{"compound": "Hf11N12", "space_group": "P-1", "system": "(1-20) facet", "method": "r2SCAN meta-GGA", "surface formation energy [J m⁻²]": 1.8}